First-principles data

compound  symmetry  theory  energy of mixing from In4Al2NSb5 and In4Al2NAs5 in the Pm structure [meV/atom]
Al2In4NSb3As2  Pm, No. 6  HSEsol  -0.898